Calculated properties

1. Ba2InZn7 [P-4m2, no. 115]: r2SCAN meta-GGA imaginary part of the dielectric constant due to interband transitions at 0.5 eV 59, imaginary part of the dielectric constant due to interband transitions at 0.75 eV 35, imaginary part of the dielectric constant due to interband transitions at 1 eV 35, imaginary part of the dielectric constant due to interband transitions at 1.25 eV 27, imaginary part of the dielectric constant due to interband transitions at 1.5 eV 23, imaginary part of the dielectric constant due to interband transitions at 2 eV 18
2. AuCl2Se6 [P-1, no. 2]: r²SCAN+rVV10 cell volume per atom 26 A^3/atom
3. F6SnTl2V [Pmmn, no. 59]: r²SCAN+U average spin moment per V atom including induced moments 3 Bohr magnetons
4. La12Sn3Y [P4/mmm, no. 123]: r2SCAN meta-GGA magnetic moment 0.0 Bohr magnetons per atom
5. CuPt2Ti2 [P4/mbm, no. 127]: r2SCAN meta-GGA position of the reflectivity dip 400 nm, reflectance at the local minimum of the reflection spectrum 44 %
6. Au2Ca5Ga2 [Cmce, no. 64]: r2SCAN meta-GGA cell volume per atom 27 A^3/atom
7. Ce6S14Si2Ti [P3, no. 143]: HSE06 hybrid DFT theoretical bandgap 1.1 eV
8. Co2Mn3NiO24P6 [P1, no. 1]: r²SCAN+U shifted to the HSE06 gap n(589 nm) at 57° from the b axis 2.21, principal refractive index at 589 nm (57° from a) 2.22, n(589 nm) at 35° from the b axis 2.32
9. P2S7 [P-1]: r²SCAN+rVV10 C45 0.5 GPa, C46 -1.0 GPa, C56 -1.6 GPa
10. Ag6Ca5In [Immm, no. 71]: r2SCAN meta-GGA first-neighbor distance r(Ag–In) 3.01 Å, first-neighbor distance r(Ca–Ag) 3.08 Å
11. EuGe3Pd [I4mm, no. 107]: r2SCAN meta-GGA Eu 5d partial density of states at the Fermi level per eV per Eu atom 0.24, Eu 4f partial density of states at the Fermi level per eV per Eu atom 0.49, Pd 4d partial density of states at the Fermi level per eV per Pd atom 0.18, Ge 4s partial density of states at the Fermi level per eV per Ge atom 0.052, Ge 4p partial density of states at the Fermi level per eV per Ge atom 0.30
12. Co2N (dicobalt nitride) [Pnnm, no. 58]: r2SCAN meta-GGA resistivity–mean free path product along the worst axis 117 ×10⁻¹⁶ Ω m²
13. CsAlF4·2H2O [C2/c, no. 15]: r2SCAN meta-GGA ratio of bulk modulus to shear modulus 2.58, longitudinal speed of sound 3.93 km s⁻¹, v_t 1.99 km s⁻¹, mean acoustic wave velocity 2.23 km s⁻¹, θ_D 292 K, minimum lattice thermal conductivity 0.85 W/(m K)
14. Pa6C5H [C2/m]: r2SCAN meta-GGA ratio of absorption cross-section to particle volume for a small sphere suspended in water at wavelengths of 400 to 700 nm 14 μm²/μm³, ratio of absorption cross-section to particle volume for a small sphere suspended in water at wavelengths of 700 to 1350 nm 5.9 μm²/μm³
15. AgAu4La2Zn3 [P-4m2, no. 115]: r2SCAN meta-GGA ratio of absorption cross-section to particle volume for a small sphere suspended in water at wavelengths of 400 to 700 nm 29 μm²/μm³, ratio of absorption cross-section to particle volume for a small sphere suspended in water at wavelengths of 700 to 1350 nm 3.9 μm²/μm³
16. PuRb2Se4Zr [P2/m, no. 10]: r²SCAN+rVV10 principal EFG component V_zz at the Zr site -2.34 ×10²¹ V/m², electric field gradient asymmetry η at the zirconium nucleus 0.48, magnitude of e²qQ/h at the Zr site 9.97 MHz, highest nuclear quadrupole resonance frequency of zirconium 2.87 MHz